DFT results

We ran r2SCAN+rVV10 on C9H8MnO6 (#4) and found that its spacing between the uppermost valence band and the next one of like spin is 0.00 eV. When Sr2MnZrS5 (#36) is calculated with DFT-r2SCAN, the spacing between the uppermost valence band and the next one of like spin is 0.00 eV. When C36H30Br2MnO2P2 (P1) is calculated with r2SCAN+rVV10, the spacing between the uppermost valence band and the next one of like spin is 0.13 eV and the E_VBM − E_VBM(opposite spin) is 0.97 eV. We ran r2SCAN+U+rVV10 on RbMnBr3 (#185) and found that its spacing between the uppermost valence band and the next one of like spin is 0.00 eV.